Computed values

La2Ag2ZnHgGa4 (space group C222) by HSE06 -> density of states within about 0.2 eV of the Fermi energy 0.301 states/eV per atom
InGa2Sb3 (space group C222_1) by PET-OMat-S (machine-learned potential) -> modulus of rigidity (Hill average) 23.01 GPa, VRH Young's modulus 58.10 GPa, Voigt-Reuss-Hill Poisson ratio ν_VRH 0.262, theoretical Vickers hardness (Hv, empirical model) 3.474 GPa, longitudinal acoustic velocity (polycrystalline average) 3.655 km/s, transverse elastic wave velocity in the polycrystal 2.075 km/s